First-principles data

Calculations on V4MnRu in P4/mmm, no. 123 with DFT-PBEsol yield a N(E) within ~0.2 eV of EF of 0.622 states/eV per atom.
With SevenNet-l3i5 (machine-learned potential), we obtain for RuNiAu5Al in Pmm2, no. 25 a Voigt–Reuss–Hill shear modulus of 18.95 GPa, a VRH-averaged elastic modulus E of 54.63 GPa, a Poisson's ratio (Hill) of 0.441, an aggregate compressional wave velocity VP of 3.476 km s⁻¹, a polycrystalline transverse sound velocity of 1.126 km s⁻¹ and a Debye temperature from elastic constants of 150.6 K.
With SCAN, we obtain for Y2WMoSi2C in Cm, no. 8 (-1% uniaxial strain parallel to [001]) a N(E) within ~0.2 eV of EF of 0.242 states/eV per atom.
Calculations on K2BaIrO4 in I-4m2, no. 119 ((001)-plane biaxial strain: +2%) with AK13 yield a calculated bandgap energy of 1.13 eV.
With hybrid DFT (HSE06), we obtain for IrGa2Al6 in P-62m, no. 189 a volume of 16.6 Å^3/atom.
Calculations on Nb4AlC3 MAX phase with DFT-PBEsol yield a heat of formation of -0.66 eV/atom.
With DFT-PBEsol, we obtain for Ru2NiAl in P4/mmm, no. 123 a heat of formation of -0.20 eV/atom.
With DFT (LDA), we obtain for InGaMgO4 in R3m, no. 160 ((0001)-plane biaxial strain: -1.6%) an electron effective mass of 0.26 m_0.
Calculations on Mo5RuGe2 in P-4m2, no. 115 with OFR2 yield a N(E) within ~0.2 eV of EF of 0.692 states/eV per atom.
With DFT-PBEsol, we obtain for CsNbO3 in R3m, no. 160 (remark: doubtful: the cell is unstable against strain in DFT) a C11 of 156.4 GPa, a C12 of 47.64 GPa, a C13 of 16.29 GPa, a C33 of 163.7 GPa and a C44 of 9.38 GPa.
Calculations on NbMo2Pt2Ga6 in Cm, no. 8 with DFT (r2SCAN) yield a heat of formation of -0.23 eV/atom.
With DFT-PBEsol, we obtain for Sr4Bi2O in I4mm, no. 107 a volume of 30.8 Å^3/atom.
Calculations on PdPt6Sn4 in P3m1, no. 156 with PET-OMat-S (machine-learned potential) yield a lowest Γ-point phonon frequency excluding acoustic modes (imaginary reported as negative) of -27.88 1/cm.
Calculations on Cr8Al in C2/m, no. 12 with SevenNet-0 (machine-learned potential) yield a lowest Γ-point phonon frequency excluding acoustic modes (imaginary reported as negative) of 82.42 1/cm.
Calculations on ordered Pd4Te0.5Se0.5 in C2, no. 5 ((001)-plane biaxial strain: -1%) with DFT (r2SCAN) yield a unit-cell parameter a of 9.692 Å, a unit-cell edge length b of 4.864 Å, a unit cell dimension c of 8.129 Å, a calculated density of 10.94 g/cc, a nearest-neighbor distance averaged over all atoms of 2.575 Å and a shortest Se–neighbor distance in the first coordination shell of 2.383 Å.
With r2SCAN+D3(BJ), we obtain for C10H6Tl2F4N4 in C2/m, no. 12 (at 2 GPa) an electron effective mass of 1.62 m_0.
Calculations on Mg2Sc6N in Fm-3m, no. 225 with DFT (r2SCAN) yield a lowest Γ-point phonon frequency excluding acoustic modes (imaginary reported as negative) of 68.36 1/cm.
With OFR2, we obtain for Mg3TeSe2 in Immm a reciprocal of the direction-averaged inverse hole effective mass of 0.493 m_0.
Calculations on In2Si2O7 in P21/m with DFT-PBEsol yield an electron effective mass of 0.32 m_0.
With DFT-PBEsol, we obtain for Li2MgSiTe4 in I-4 a B0 of 27 GPa.
Calculations on pseudobrookite-type MgTi2O5 ((010)-plane biaxial strain: -1.6%) with DFT (r2SCAN) yield a maximum first-shell O–neighbour separation r_max of 2.192 Å and a lattice strain perpendicular to the (010) planes of 1.393 %.
Calculations on FeGaO4 in I41md with hybrid DFT (HSE06) yield a calculated minimum vertical band gap of 1.254 eV and a largest on-site spin moment of 2.600 Bohr magnetons.
With HISS, we obtain for V4Ni in Fmmm, no. 69 (at 12 GPa) a N(E) within ~0.2 eV of EF of 0.771 states/eV per atom.
With DFT-PBEsol, we obtain for Sr2HfZrP4 in P2/m, no. 10 (P2/m ordering, 46% unlike pairs) a N(E) within ~0.4 eV of EF of 0.175 states/eV per atom.